Computed values

Within r2SCAN meta-GGA, wurtz-stannite MgCu2SiSe4 (uniaxial strain ∥ [010]: +1.2%) is found to have a maximum first-shell bond length around magnesium of 2.606 angstrom and a mean lateral strain ε_lat of -0.366 %.

calcium titanate-type MgAl2O4 (uniaxial strain ∥ [001]: +1%) was studied in r2SCAN meta-GGA, where its maximum first-shell bond length around magnesium equals 2.202 angstrom and its mean lateral strain ε_lat equals -0.207 %.

Mg3Hf4Zr2 in P-1 (at p = 4 GPa) was studied in r2SCAN meta-GGA, where its maximum first-shell bond length around magnesium equals 3.184 angstrom and its volumetric strain equals -4.573 %.

Mg6Ga3Si2Ge in C2 (under biaxial strain of -2.4% in the (001) plane) was studied in r2SCAN meta-GGA, where its maximum first-shell bond length around magnesium equals 2.953 angstrom and its lattice strain Δd/d0 of the (001) planes equals 1.833 %.

Within r2SCAN meta-GGA, wolframite-type MgWO4 (under biaxial strain of +1.6% in the (001) plane) is found to have a maximum first-shell bond length around magnesium of 2.214 angstrom and a lattice strain Δd/d0 of the (001) planes of -1.044 %.

Within r2SCAN meta-GGA, Mg2ZnO3 in Immm (uniaxial strain ∥ [001]: -0.8%) is found to have a maximum first-shell bond length around magnesium of 2.117 angstrom and a mean lateral strain ε_lat of 0.185 %.

Within HSE06 hybrid DFT, Sr5MgS6 in C2/m (uniaxial strain ∥ [010]: +2.4%) is found to have a maximum first-shell bond length around magnesium of 2.851 angstrom and a mean lateral strain ε_lat of -0.591 %.

Within HSE06 hybrid DFT, Mg2Sc2MoWO8 in C2/m (at 10 GPa) (remark: not the ground state) is found to have a maximum first-shell bond length around magnesium of 1.940 angstrom and a volumetric strain of -5.320 %.

Within r2SCAN meta-GGA, Mg2PN3 in Cmc21 is found to have a maximum first-shell bond length around magnesium of 2.139 angstrom.

Within r2SCAN meta-GGA, CaMg3Se4 in Cm (uniaxial strain ∥ [010]: -2.4%) is found to have a maximum first-shell bond length around magnesium of 2.660 angstrom and a mean lateral strain ε_lat of 0.830 %.

Mg2HfO4 in C2/m (under biaxial strain of -0.75% in the (100) plane) was studied in r2SCAN meta-GGA, where its maximum first-shell bond length around magnesium equals 2.023 angstrom and its lattice strain Δd/d0 of the (100) planes equals 0.705 %.

MgY4Se7 in Cm (+3% uniaxial strain along [010]) was studied in DFT (PBEsol), where its maximum first-shell bond length around magnesium equals 2.782 angstrom and its mean lateral strain ε_lat equals -0.784 %.